DFT results

Task: estimate the r2SCAN+rVV10 result for triclinic ordered NiPSe₁.₅S₁.₅ (P1) (T = 300 K).
Answer: lattice contribution to the thermal conductivity along a within one grain of size 100 nm 5.2 W/(m·K), lattice thermal conductivity along the b axis within a single 100 nm grain 5.0 W/(m·K) and single-grain lattice thermal conductivity κ_l (c axis, 100 nm grain) 1.1 W/(m·K)

Task: estimate the hybrid DFT (HSE06) result for monoclinic Ag₄P₂S₇ (C2/c).
Answer: electronic dielectric constant 5.69, RI 2.39, birefringence 0.108, below-gap reflectance 0.167 and electronic polarizability volume 40.6 Å³ per formula unit